Relaxed structures from a DFT study of the gas-phase protolysis Rh(MeCp)(chd) + PH3 → Rh(PH2)(chd) + MeCpH; MeCpH: 1-methylcyclopentadiene, chd: 1,3-cyclohexadiene

They can include metastable forms and fragments. Learned potentials proposed many of the starting structures.

The products' complex (12 C, 18 H, 1 P and 1 Rh atoms, singlet), relaxed in ωB97X-D3(BJ):
32
pbc="F F F"
Rh 0.197 0.298 0
C -1.191 -0.966 2.749
H -1.087 -1.076 3.842
H -2.171 -0.512 2.537
H -1.167 -1.973 2.304
C -0.074 -0.139 2.192
C -0.124 1.248 1.918
H -0.992 1.899 2.036
C 1.159 1.634 1.38
H 1.437 2.63 1.037
C 1.952 0.46 1.33
H 2.984 0.448 0.974
C 1.393 -0.523 2.347
H 1.76 -0.331 3.376
C -0.081 1.768 -1.524
H 0.307 2.778 -1.37
C -1.351 1.372 -1.007
H -1.975 2.066 -0.439
C -1.624 -0.029 -1.105
H -2.487 -0.4 -0.541
C -1.343 -0.74 -2.419
H -2.174 -0.535 -3.117
H -1.344 -1.826 -2.249
C 0.001 -0.276 -3.007
H 0.659 -1.133 -3.206
H -0.148 0.233 -3.976
C 0.695 0.692 -2.061
H 1.744 0.91 -2.29
P 0.682 -2.045 -0.157
H 1.589 -1.579 2.115
H 2.103 -2.038 -0.123
H 0.672 -2.313 -1.545
